Crystal; Space group; Method; Remark; Total energy with respect to the P-62m structure [meV/atom]
ZrIrSi; Pnma; LDA; doubtful: it includes the strain energy of another functional's geometry; -39.30
CoNiAs; F-43m; LDA; doubtful: it includes the strain energy of another functional's geometry; 5.49
KS; Fm-3m; rSCAN; doubtful: it includes the strain energy of another functional's geometry; 691.4
cubic CaAs; F-43m; r2SCAN+D3(BJ); doubtful: it includes the strain energy of another functional's geometry; 945.9